* HgMn2SeTe2 (space group P3m1): GGA-PBEsol (remark: not the ground state) net spin moment 1.7 μB/atom
* MnFe₂Co₂ (space group Fmmm, no. 69), -3% biaxial strain in (001), no Poisson relaxation: GGA-PBE net spin moment 1.7 μB/atom
* FeCo (space group Pm3̄m, no. 221), fixed BeCo cell: GGA-PBEsol net spin moment 1.8 μB/atom [observed: unstrained FeCo (ordered CsCl type, Pm-3m): saturation moment per atom 2.5 μB (298 K, atomically ordered, approximate value)]
* vanadium(II) selenide (space group Cmcm, no. 63): mBJ net spin moment 0.0 μB/atom